When CaCu3S3 (11-26) (space group R-3, no. 148) is calculated with r²SCAN, the work function is 5.14 eV. When Ba2SrPd (021) (space group Pnma, no. 62) is calculated with r²SCAN, the work function is 2.48 eV.